DFT results

## hexagonal InN (indium nitride) (P6<sub>3</sub>mc), cleavage along the (10-10) plane, wurtzite phase, interplanar distance 2.05 Å at the cut, each surface terminated by In and N
r2SCAN results
tensile stress across the cleavage plane when rigidly opened by 1.4 Å: 11.3 GPa
tensile stress across the cleavage plane when rigidly opened by 1.9 Å: 5.71 GPa
tensile stress across the cleavage plane when rigidly opened by 2.6 Å: 2.10 GPa
tensile stress across the cleavage plane when rigidly opened by 3.6 Å: 0.54 GPa

## orthorhombic TiSi<sub>2</sub> (titanium disilicide) (Cmcm), cleavage along the (011) plane, C49 structure, a < c < b, corrugated cleavage plane with the two sides interlocking by 0.40 Å, Si-terminated on both sides
r2SCAN results
remark: this cut was chosen for its relaxed work, and a flat one may break fewer bonds
tensile stress across the cleavage plane when rigidly opened by 0.15 Å: 16.7 GPa
tensile stress across the cleavage plane when rigidly opened by 0.3 Å: 27.0 GPa
tensile stress across the cleavage plane when rigidly opened by 0.45 Å: 32.4 GPa
tensile stress across the cleavage plane when rigidly opened by 0.6 Å: 33.7 GPa
tensile stress across the cleavage plane when rigidly opened by 0.8 Å: 29.0 GPa
tensile stress across the cleavage plane when rigidly opened by 1.05 Å: 17.9 GPa

## cubic ZnTe (zinc telluride) (F-43m), cleavage along the (110) plane, cleavage across an interplanar gap of 2.16 Å, exposing Zn and Te atoms on each side
r2SCAN results
tensile stress across the cleavage plane when rigidly opened by 1.4 Å: 4.66 GPa
tensile stress across the cleavage plane when rigidly opened by 1.9 Å: 2.41 GPa
tensile stress across the cleavage plane when rigidly opened by 2.6 Å: 0.90 GPa
tensile stress across the cleavage plane when rigidly opened by 3.6 Å: 0.16 GPa

## cubic Rh (rhodium) (Fm-3m), (111) cleavage through a layer of substitutional Cd on Rh sites, cadmium sheet concentration 4.0/nm², equivalent to 1 in every 4 primitive planar cells, neutral supercell, split at an interlayer distance of 2.19 Å
r2SCAN results
remark: r2SCAN probably overstates the clean faces' magnetism
tensile stress across the cleavage plane when rigidly opened by 0.25 Å: 25.8 GPa
tensile stress across the cleavage plane when rigidly opened by 0.45 Å: 30.3 GPa
tensile stress across the cleavage plane when rigidly opened by 0.65 Å: 28.7 GPa
tensile stress across the cleavage plane when rigidly opened by 0.9 Å: 23.6 GPa
tensile stress across the cleavage plane when rigidly opened by 1.4 Å: 13.4 GPa
tensile stress across the cleavage plane when rigidly opened by 2.2 Å: 4.48 GPa

## rhombohedral Ga<sub>2</sub>O<sub>3</sub> (gallium oxide) (R-3c), cleavage along the (0001) plane, corundum-type, cut across the 0.60 Å interlayer gap, Ga/Ga terminations
r2SCAN results
tensile stress across the cleavage plane when rigidly opened by 1.05 Å: 27.6 GPa
tensile stress across the cleavage plane when rigidly opened by 1.4 Å: 18.9 GPa
tensile stress across the cleavage plane when rigidly opened by 1.9 Å: 9.42 GPa
tensile stress across the cleavage plane when rigidly opened by 2.6 Å: 3.70 GPa
tensile stress across the cleavage plane when rigidly opened by 3.6 Å: 1.14 GPa

## tetragonal RuO<sub>2</sub> (ruthenium dioxide) (P4<sub>2</sub>/mnm), cleavage along the (101) plane, rutile form, two oxygen-terminated surfaces, layer spacing at the cut 0.99 Å before cleavage
r2SCAN results
remark: alternating moments, which are left out, would lower it
tensile stress across the cleavage plane when rigidly opened by 0.15 Å: 28.1 GPa
tensile stress across the cleavage plane when rigidly opened by 0.3 Å: 37.6 GPa
tensile stress across the cleavage plane when rigidly opened by 0.37 Å: 38.3 GPa
tensile stress across the cleavage plane when rigidly opened by 0.45 Å: 37.3 GPa
tensile stress across the cleavage plane when rigidly opened by 0.6 Å: 32.9 GPa
tensile stress across the cleavage plane when rigidly opened by 0.8 Å: 25.1 GPa

## tetragonal Ti<sub>2</sub>N (dititanium nitride) (P4<sub>2</sub>/mnm), cleavage along the (101) plane, anti-rutile-type structure, cut between atomic planes 1.05 Å apart, with Ti outermost on both sides
r2SCAN results
remark: r2SCAN probably overstates the clean faces' magnetism
tensile stress across the cleavage plane when rigidly opened by 0.15 Å: 22.3 GPa
tensile stress across the cleavage plane when rigidly opened by 0.3 Å: 33.6 GPa
tensile stress across the cleavage plane when rigidly opened by 0.45 Å: 37.9 GPa
tensile stress across the cleavage plane when rigidly opened by 0.53 Å: 38.4 GPa
tensile stress across the cleavage plane when rigidly opened by 0.6 Å: 38.1 GPa
tensile stress across the cleavage plane when rigidly opened by 0.8 Å: 34.7 GPa

## hexagonal TaN (tantalum nitride) (P-6m2), (10-10) cleavage through a layer of substitutional S on N sites, WC-type structure, 2.95 S per nm² or 1 per 4 primitive surface cells, neutral cell, cleaved between planes 1.70 Å apart, N-terminated on one side and Ta-terminated on the other
r2SCAN results
remark: r2SCAN probably overstates the clean faces' magnetism
tensile stress across the cleavage plane when rigidly opened by 0.25 Å: 44.5 GPa
tensile stress across the cleavage plane when rigidly opened by 0.45 Å: 56.4 GPa
tensile stress across the cleavage plane when rigidly opened by 0.55 Å: 57.6 GPa
tensile stress across the cleavage plane when rigidly opened by 0.65 Å: 56.4 GPa
tensile stress across the cleavage plane when rigidly opened by 0.9 Å: 43.1 GPa
tensile stress across the cleavage plane when rigidly opened by 1.4 Å: 9.12 GPa

## tetragonal MoSi<sub>2</sub> (molybdenum disilicide) (I4/mmm), (001) cleavage through a layer of substitutional Al on Mo sites, C11b-type structure, Al coverage 2.44 nm⁻² (1 per 4 in-plane primitive cells), neutral supercell, cut across a 1.33 Å interplanar gap, both faces Si-terminated
r2SCAN results
tensile stress across the cleavage plane when rigidly opened by 2.2 Å: 4.08 GPa

## cubic Ir (iridium) (Fm-3m), (111) cleavage through a layer of substitutional Mg on Ir sites, magnesium sheet concentration 3.91/nm², equivalent to 1 in every 4 primitive planar cells, neutral supercell, split at an interlayer distance of 2.22 Å
r2SCAN results
tensile stress across the cleavage plane when rigidly opened by 0.25 Å: 34.4 GPa
tensile stress across the cleavage plane when rigidly opened by 0.45 Å: 40.4 GPa
tensile stress across the cleavage plane when rigidly opened by 0.65 Å: 37.9 GPa
tensile stress across the cleavage plane when rigidly opened by 0.9 Å: 30.5 GPa
tensile stress across the cleavage plane when rigidly opened by 1.4 Å: 15.9 GPa
tensile stress across the cleavage plane when rigidly opened by 2.2 Å: 4.70 GPa

## cubic C (carbon) (Fd-3m), (111) cleavage through a layer of interstitial H, hydrogen sheet concentration 9.12/nm², equivalent to 1 in every 2 primitive planar cells, neutral supercell, split at an interlayer distance of 1.54 Å
r2SCAN results
remark: the guests' form in the crystal is probably only metastable
tensile stress across the cleavage plane when rigidly opened by 0.25 Å: 38.2 GPa
tensile stress across the cleavage plane when rigidly opened by 0.4 Å: 41.3 GPa
tensile stress across the cleavage plane when rigidly opened by 0.45 Å: 41.2 GPa
tensile stress across the cleavage plane when rigidly opened by 0.65 Å: 38.1 GPa
tensile stress across the cleavage plane when rigidly opened by 0.9 Å: 24.7 GPa
tensile stress across the cleavage plane when rigidly opened by 1.4 Å: 7.50 GPa